* Pt3Au in No. 47: WC density of states within about 0.2 eV of the Fermi energy 1.449 states/eV per atom, average vF 3.008 10⁵ m/s
* Mn3FeZn2Al2 in No. 69: PBEsol alloy formation enthalpy from the P4/mmm parent compounds Fe2ZnAl and Mn2ZnAl -5.506 meV per atom, Voigt-Reuss-Hill Poisson ratio ν_VRH 0.266, polycrystalline longitudinal sound velocity 6.060 km s⁻¹, aggregate shear-wave velocity VS 3.422 km s⁻¹, elastic Debye temperature θD 487.7 K
* BeZnS2 in No. 122, substitutional Ga on the Zn site, 1 out of 8: MS-B86bl (remark: doubtful: it includes the strain energy of another functional's geometry) substitutional energy 1.78 eV
* Ag3Al in R-3m, (11-20) surface, 4.3 Å film: LDA E_vac − EF 4.68 eV
* Tl4ZrSe4 in C2/m, sheet, 1 layer: TM ionization potential 4.58 eV
* BiIn3Te6 in No. 11, 2D form, 1 layer thick: r²SCAN+D3(BJ) mean NN distance 2.857 Å, out-of-plane distance between the outermost atoms 10.83 Å, cell length a 4.241 Å, b-axis lattice constant 12.52 Å
* Ni2PtF8 in No. 12: PBEsol (remark: not the ground state; doubtful) conduction-band effective mass 1.72 mₑ
* Tl2TiCl2Br4 in C2/m, (001) surface, 11.7 Å film: HSE06 ionization potential 7.39 eV
* K2Pb2Ge2O7 in No. 147, (10-10) surface plane, 15.0 Å thick film: r²SCAN+rVV10 electron affinity (EA) 2.17 eV
* Y2Ge2Bi in No. 127, substitutional Sb on the Bi site, 1 out of 6: HSE12s density of states within about 0.4 eV of the Fermi energy 0.449 states/eV per atom
* Sc3RhPd2Ga3 in P-62m: SevenNet-0 (machine-learned potential) C44 34.31 GPa, Voigt-Reuss-Hill Poisson ratio ν_VRH 0.397, polycrystalline longitudinal sound velocity 4.568 km s⁻¹, aggregate shear-wave velocity VS 1.889 km s⁻¹, elastic Debye temperature θD 246.3 K
* ordered CdS0.2Se0.8 in No. 119: PBEsol hole eff. mass (directional harmonic avg.) 0.158 mₑ, G_Hill 15.81 GPa, Hill-averaged Young's modulus 43.19 GPa, C11 80.34 GPa, C12 33.68 GPa
* BaMn2Al9 in No. 191, substitutional Sn on the Al site (2-fold site), dopant: Sn, 11.1%: PBEsol+DMFT largest lasting magnetic moment of any d shell in the paramagnetic regime 0.965 Bohr magnetons, maximum equal-time d-shell moment 2.046 Bohr magnetons
* RbH2OF in No. 62, (010) surface plane, 8.3 Å thick film: PBEsol electron affinity (EA) 1.20 eV
* Hf3TaS2Se6 in No. 10: r²SCAN+D3(BJ) density of states within about 0.4 eV of the Fermi energy 0.295 states/eV per atom
* LuB12 in No. 225, (001) surface plane, 7.4 Å thick film: HSE06 density of states within about 0.2 eV of the Fermi energy 0.188 states/eV per atom
* La3RuSn, (010)-oriented slab, around 7 Å in thickness, indices relative to the ordered structure's axes, outermost La exchanged for Lu: PBEsol density of states within about 0.2 eV of the Fermi energy 1.099 states/eV per atom
* Ag4Cu5 in No. 156, substitutional Au on the Ag site (site 3 of 4), dopant: Au, 25%: vdW-DF2 density of states within about 0.4 eV of the Fermi energy 0.305 states/eV per atom
* Ta2Ti3WMo10 in No. 47: rev-vdW-DF2 (remark: doubtful: it includes the strain energy of another functional's geometry) alloy formation enthalpy from the P42/mmc parent compounds TaW2Mo5 and TaTi2Mo5 -25.00 meV per atom
* Ag2MnCr2S6 in No. 12, (110) surface plane, 10.1 Å thick film: WC (remark: doubtful: it includes the strain energy of another functional's geometry) γ_surf 0.76 J m-2
* beta-SrCN2, (10-10) surface plane, 3.4 Å thick film: r2SCAN electron affinity (EA) 2.33 eV
* rutile GeO2, substitutional Se on the Ge site, dopant: Se, 6.25%: HSE06 cell length a 4.427 Å, c 2.881 Å, average distance from the dopant site to its 6 nearest neighbors 1.984 Å, atomic volume change ΔΩ/Ω0 1.520 %
* Ag2CO3 in No. 174, substitutional Al on the C site (site 1 of 3), 1 out of 6: r²SCAN+D3(BJ)-ATM (remark: doubtful: it includes the strain energy of another functional's geometry) substitutional energy -1.50 eV
* HfNbRh6 in No. 123, neutral vacancy on the Hf sublattice, simulation box of 32 atoms: PBEsol density of states within about 0.4 eV of the Fermi energy 0.893 states/eV per atom
* ZnTe in P6422: HSE12s computed maximum gap around the Fermi energy 1.459 eV, computed gap between the highest occupied and lowest unoccupied levels 1.459 eV; vs measured: ZnTe (F-43m): band gap 2.26 eV (298 K)
* Ba2SrS3, (100)-oriented slab, film thickness ~11 Å, {110}-oriented with respect to the parent cubic axes, Pb in place of the outermost Ba: HISS computed minimum vertical band gap 1.810 eV
* TaTi4C5 in No. 87: PET-OMat-S (machine-learned potential) (remark: without LO-TO splitting) top zone-centre optical mode 684 1/cm
* Ta2W in No. 139, (001) surface plane, 9.8 Å thick film: r²SCAN+SOC γ_surf 2.87 J m-2
* BaLa2RuO6 in R-3: GAM maximum spin magnetic moment on a single atom 1.564 Bohr magnetons
* Ba3ZnN2O in No. 123, (110) surface plane, 5.7 Å thick film: HISS computed E_gap 1.64 eV
* BaPt2Zn2 in No. 139, (100) surface plane, 6.5 Å thick film: PBEsol E_vac − EF 3.67 eV
* wurtzite GaN in No. 186, substitutional Ni on the Ga site, 1 out of 18: PBEsol substitutional energy 3.40 eV